First-principles data

Within r²SCAN on HSE06 geometries, the fluorine-carbon pair (F_O–C_Al) in alpha-Al2O3 (R-3c) (+1 charge state, S = 1/2, symmetry close to C1) is found to have a net spin magnetization summed over all Al sites of 0.05 electrons, a net spin magnetization summed over all C sites of 0.69 electrons, a net spin magnetization summed over all F sites of 0.00 electrons and a net spin magnetization summed over all O sites of 0.27 electrons.